First-principles data

Calculations on monoclinic TlLiSSe [#5] with DD-RSH-CAM yield a calculated widest gap near the Fermi level of 2.240 eV and a calculated gap between filled and empty levels of 2.240 eV. Calculations on orthorhombic Cs2GeF2Br3Cl [#42] with rMS-RPBEl (remark: doubtful: it includes the strain energy of another functional's geometry) yield an energy of mixing from Cs2GeF2Cl4 and Cs2GeF2Br4 in the I4/mmm structure of 1.024 meV/atom. With SevenNet-0 (machine-learned potential), we obtain for a neutral Cs-on-Sr antisite in CsSrF3 [P4/mbm] (40-atom cell, from the pure elements) (remark: doubtful) a defect formation energy of 5.9 eV. Calculations on the (010) surface of Y6PSe3S2 [C2/m] (5.9 Å film) with PBEsol (remark: doubtful) yield a density of states within about 0.2 eV of the Fermi level of 0.475 states/eV per atom. Calculations on the (100) surface of Ti4CO5 [C2/m] (6.1 Å film) with PBEsol yield a surface energy of 0.8 J/m². Calculations on Ga substituting for Sn in PbSnTe2 [Amm2] (1 in 6) with r2SCAN+rVV10 yield a substitution energy of 0.6 eV. With SevenNet-0 (machine-learned potential), we obtain for rhombohedral LaY6SbO12 [#148] an elastic constant C44 of 47.35 GPa, a highest zone-centre vibration of the computed cell of 557.5 cm⁻¹, a Poisson's ratio (Hill average) of 0.337, a longitudinal speed of sound in a polycrystal of 5.988 km/s, a transverse speed of sound in a polycrystal of 2.970 km/s and an elastic Debye temperature of 395.1 K. With r2SCAN, we obtain for Ge_Mo (6-fold site) in tetragonal Mo3B2 [#127] (x_Ge = 8.33%) a density of states within about 0.4 eV of the Fermi level of 0.477 states/eV per atom. Calculations on Al [I4/mmm] with LDA yield a density of states within about 0.4 eV of the Fermi level of 0.395 states/eV per atom. Calculations on a (11-20)-oriented surface of hexagonal BeNaP [#194] (slab thickness = 3.7 Å) with PBEsol yield a calculated band gap of 1.9 eV. With r2SCAN+rVV10, we obtain for a (10-10)-oriented surface of trigonal CoRh2 [#164] (slab thickness = 6.8 Å) a surface energy of 2.8 J/m². Calculations on monoclinic Sr2SiO4 [#11] with r2SCAN yield a mean electron mass of 0.46 electron masses. With HSE12s, we obtain for Fe_Sb (3-fold site) in monoclinic Sb2AsS2 [#12] (1-in-12 replacement) (remark: doubtful: the moment doesn't fit the electron count, so bands are partly filled on this k-mesh) a calculated widest gap near the Fermi level of 0.668 eV, a calculated gap between filled and empty levels of 0.000 eV, a net spin moment of the cell of 3.5 μB and a largest spin moment on one atom of 3.522 μB. With r2SCAN+D4, we obtain for a (100)-oriented surface of monoclinic GaInAg2Se2Te2 [#5] (slab thickness = 9.3 Å) (remark: doubtful: the cells may differ in a second way, such as a distortion that only some of them made, so their differences needn't come from the stated change) an ionization potential of 5.5 eV. Calculations on Ni_Co in orthorhombic Al5CoSc3 [#38] (1-in-4 replacement) with HSE06 yield a density of states within about 0.4 eV of the Fermi level of 0.334 states/eV per atom. With HISS+SOC, we obtain for a (010)-oriented surface of monoclinic HgPbBaO2Br2 [#8] (slab thickness = 10.3 Å) a calculated band gap of 4.1 eV. Calculations on Pt_Au (next to 3 Bi, 2 In and 3 Sn) in rhombohedral Bi3Sn2In5Au5 [#160] (x_Pt = 20%) with r2SCAN-L yield a density of states within about 0.4 eV of the Fermi level of 0.409 states/eV per atom. With r2SCAN+rVV10, we obtain for TaMo3Se6Te2 [P-6m2] a lattice constant a of 3.359 Å and a lattice constant c of 27.03 Å. With PBEsol, we obtain for Sc6GeSe2S3 [C2/m] a calculated band gap of 0.0 eV. With r2SCAN+rVV10, we obtain for tetragonal ZnPtRhTi [#119] (remark: doubtful: it includes the strain energy of another functional's geometry) an energy of formation of -0.9 eV per atom. With r2SCAN, we obtain for In substituting for Ga in Ca3Cu4Ga4 [I-42m] (1 in 12) a lattice constant a of 7.526 Å, a lattice constant c of 7.475 Å, a mean distance from the doped site to its 4 nearest neighbours of 2.630 Å and a change in volume per atom of 1.400 %. With r2SCAN, we obtain for a (001)-oriented surface of cubic SnNiBa [#198] (slab thickness = 13.7 Å) a surface energy of 0.8 J/m². With HISS, we obtain for Fe_Co (next to 4 Co and 8 Pt) in tetragonal Pd2Pt3Co5 [#123] (x_Fe = 20%) a density of states within about 0.4 eV of the Fermi level of 0.359 states/eV per atom, a spin polarisation near the Fermi level of -45.44 %, a net spin moment of the cell of 13.85 μB and a largest spin moment on one atom of 3.447 μB. With HISS, we obtain for Y8GeSe3S3 [R-3m] a density of states within about 0.4 eV of the Fermi level of 0.346 states/eV per atom. With r2SCAN+rVV10+SOC, we obtain for a (010)-oriented surface of monoclinic TaSrF7 [#11] (slab thickness = 14.4 Å) an electron affinity of 3.7 eV. With PET-MAD-S 1.6 (machine-learned potential), we obtain for a (100)-oriented surface of tetragonal GaCu2LaGe [#129] (slab thickness = 4.2 Å) a surface energy of 1.3 J/m². Calculations on Fe_V (4-fold site) in orthorhombic V3C2 [#63] (1-in-18 replacement) with HSE06 yield a density of states within about 0.4 eV of the Fermi level of 0.395 states/eV per atom. With rev-vdW-DF2, we obtain for Y_Hf in trigonal Zr3HfSTe7 [#156] (1-in-4 replacement) a density of states within about 0.4 eV of the Fermi level of 0.259 states/eV per atom. Calculations on rhombohedral Sn3Ti6ZrSi [#160] with PET-OMAD-S (machine-learned potential) yield a shear modulus (Hill average) of 52.97 GPa, a Young's modulus (Hill average) of 137.8 GPa, a highest zone-centre vibration of the computed cell of 358.0 cm⁻¹, an energy of mixing from ZrTi6Sn4 and ZrTi6Si4 in the R-3m structure of -1.098 meV/atom, a Poisson's ratio (Hill average) of 0.301 and a longitudinal speed of sound in a polycrystal of 5.365 km/s. With HSE06+D3, we obtain for a 2D slab of rhombohedral SnCu2Cl6 [#148] (1 monolayer) an ionization potential of 7.0 eV. Calculations on tetragonal InPtRhSc [#119] with r2SCAN yield a lattice constant a of 4.308 Å, a lattice constant c of 7.249 Å, a density of 11.30 g/cm³, a mean distance to the nearest neighbour of 2.815 Å and a shortest distance between two atoms of 2.815 Å. With HSE06, we obtain for a (100)-oriented surface of tetragonal GeSc2Te4 [#119] (slab thickness = 11.6 Å) an ionization potential of 5.1 eV.